Calculated properties

r2SCAN molecular dynamics predicts that the recoil ejection of Ge from the surface of bare rutile GeO2(110) (kick along the outward normal to the Ge atom, which has 6 Ge-O bonds to the surface and lies 1.09 Å below the highest atom, 1.07 nm² cell at 0 K, one trajectory after a recoil of 9.053 eV, the departing fragment being the kicked atoms with any ligands that hung on them, less any that have broken away) (remark: may be off, as the trajectory didn't conserve energy well) has a rise of the departing fragment at 10.76 fs of 0.50 angstrom, a rise of the departing fragment at 25.04 fs of 1.03 angstrom, a rise of the departing fragment at 42.11 fs of 1.56 angstrom, a rise of the departing fragment at 60.11 fs of 2.02 angstrom, a rise of the departing fragment at 87.11 fs of 2.53 angstrom and a rise of the departing fragment at 132.11 fs of 3.01 angstrom.